When the (3 1 3) facet of Ge2Si [No. 111] is calculated with DFT (r2SCAN), the surface energy is 1.2 J/m^2.
When the (1 1 0) facet of orthorhombic Pt3Si is calculated with DFT (r2SCAN), the surface energy is 1.6 J/m^2.
We ran DFT (r2SCAN) on the (1 1 1) facet of NbO2 [No. 14] and found that its surface energy is 1.2 J/m^2.
When the (0001) surface of Sc2VRe3 [R-3m] is calculated with DFT (r2SCAN), the surface energy is 2.6 J/m^2.
When the (1 1 0) facet of Ca2Pd9Hg [No. 123] is calculated with DFT (r2SCAN), the surface energy is 1.2 J/m^2.
We ran r2SCAN+rVV10 on the (10-1) surface of HgScInSnS6 [P2/c] and found that its surface energy is 0.5 J/m^2.
We ran r2SCAN+rVV10 on the (1 1 0) facet of ordered Mg0.75Zn0.25Te [No. 215] and found that its surface energy is 0.5 J/m^2.
When the (1 1 0) facet of Cu3BSe3 [No. 62] is calculated with r2SCAN+rVV10, the surface energy is 0.4 J/m^2.
We ran DFT (r2SCAN) on the (0 1 0) facet of La2TaVO6 [No. 14] and found that its surface energy is 0.9 J/m^2.
When the (0 1 0) facet of SnS [No. 40] is calculated with r2SCAN+rVV10, the surface energy is 0.2 J/m^2.
When the (0 0 1) facet of Mn2Ni2Sn3 [No. 62] is calculated with DFT (r2SCAN), the surface energy is 1.0 J/m^2.
We ran DFT (r2SCAN) on the (1 1 1) facet of ZrC53 [No. 216] (remark: may be polar) and found that its surface energy is 1.8 J/m^2.